Computed values

Calculations on the (110) surface plane of monoclinic indium digermanate (10.5 Å film) with MACE-MPA-0 (machine-learned potential) yield a surface energy of 0.73 J/m2.
With GGA-PBEsol, we obtain for the (10$\bar{1}$0) surface plane of hexagonal close-packed elemental silver (12.4 Å film) a surface energy of 1.02 J/m2. Experimentally, Ag (Fm-3m) has a mean surface energy of 1.13 J/m² (solid-vapor).
With GGA-PBEsol, we obtain for the (110) surface of NbP [I41md] (4.7 Å film) a surface energy of 2.30 J/m2.
Calculations on the (001) surface plane of orthorhombic ZnSn$_{2}$O$_{5}$ [No. 63] (5.2 Å film) with PBE+D3 (remark: doubtful: it includes the strain energy of another functional's geometry) yield a surface energy of 1.97 J/m2.
Calculations on the (100) surface plane of monoclinic Al$_{6}$P$_{3}$Sb$_{2}$As [No. 5] (6.1 Å film) with GGA-PBE yield a surface energy of 0.66 J/m2.
With PET-OMAD-S (machine-learned potential), we obtain for the (010) surface plane of orthorhombic GeSc$_{2}$SeTe$_{3}$ [No. 44] (8.8 Å film) a surface energy of 0.36 J/m2.
With PET-OMat-S (machine-learned potential), we obtain for the (100) surface of In3Ga2 [I4/mmm] (5.1 Å film) a surface energy of 0.45 J/m2.
With EAM (force field), we obtain for the (110) surface of ZrTiCu2 [P4/mmm] (6.7 Å film) a surface energy of 1.88 J/m2.
Calculations on the (100) surface plane of tetragonal indium monobismuthide [No. 129] (12.2 Å film) with RPBE yield a surface energy of 0.33 J/m2.
With DFT-LDA, we obtain for the (0001) surface plane of alpha-quartz germanium oxide [No. 154] (7.5 Å film) a surface energy of 1.01 J/m2.
Calculations on the (11-20) surface of HfZrN2 [P-6m2] (7.9 Å film) with WC (remark: doubtful: it includes the strain energy of another functional's geometry) yield a surface energy of 2.92 J/m2.
With DFT-LDA, we obtain for the (100) surface plane of MnP-type palladium monosilicide [No. 62] (11.1 Å film) a surface energy of 2.06 J/m2.
Calculations on the (11$\bar{2}$0) surface plane of rhombohedral calcium subnitride [No. 166] (7.2 Å film) with r²SCAN (remark: doubtful: it includes the strain energy of another functional's geometry) yield a surface energy of 0.90 J/m2.
Calculations on the (001) surface plane of 2H Cu$_{3}$Al martensite (4.6 Å film) with r²SCAN (remark: doubtful: it includes the strain energy of another functional's geometry) yield a surface energy of 1.46 J/m2.
Calculations on the (110) surface plane of cubic zinc telluride (8.7 Å film) with r²SCAN yield a surface energy of 0.32 J/m2. In experiments on it, the surface energy is 0.56 J/m² ((110) face, fracture energy, fracture experiments).
Calculations on the (100) surface plane of tetragonal LiBeAs [No. 129] (5.6 Å film) with AM05 (remark: doubtful: it includes the strain energy of another functional's geometry) yield a surface energy of 0.90 J/m2.
Calculations on the (11$\bar{2}$0) surface plane of rhombohedral perovskite BiAlO$_{3}$ (5.4 Å film) with optB88-vdW (remark: doubtful: it includes the strain energy of another functional's geometry) yield a surface energy of 1.15 J/m2.
With WC, we obtain for the (10-10) surface of TaNbN2 [P-3m1] (5.0 Å film) (remark: doubtful: it includes the strain energy of another functional's geometry) a surface energy of 2.44 J/m2.
With GGA-PBE, we obtain for the (110) surface plane of zinc-blende cadmium(II) oxide (5.5 Å film) a surface energy of 0.71 J/m2. Measurements on CdO (Fm-3m) find a mean surface energy of 0.5 J/m² (rough surface enthalpy from heat of dissolution of powder, heat of solution calorimetry).
Calculations on the (001) surface plane of rock-salt niobium(IV) carbide [No. 225] (6.7 Å film) with GGA-PBE yield a surface energy of 1.44 J/m2. As measured, NbC (Fm-3m) has a mean surface energy of 2.35 J/m².
With r²SCAN, we obtain for the (100) surface plane of monoclinic Zr$_{4}$AgCu [No. 12] (5.7 Å film) (remark: doubtful: it includes the strain energy of another functional's geometry) a surface energy of 2.32 J/m2.
With DFT-LDA, we obtain for the (100) surface of β-Ga2O3 [C2/m] (17.9 Å film) (remark: doubtful: it includes the strain energy of another functional's geometry) a surface energy of 0.88 J/m2.
Calculations on the (111) surface plane of L12 ScIn$_{3}$ (10.3 Å film) with GGA-PBE (remark: doubtful: it includes the strain energy of another functional's geometry) yield a surface energy of 0.49 J/m2.
With MACE-MPA-0 (machine-learned potential), we obtain for the (100) surface plane of monoclinic zirconium oxide [No. 12] (6.3 Å film) a surface energy of 0.54 J/m2. Experiment gives ZrO2 (monoclinic, P21/c) a mean surface energy of 3.4 J/m² (surface enthalpy, anhydrous surface, averaged over facets, calorimetry on nanoparticles).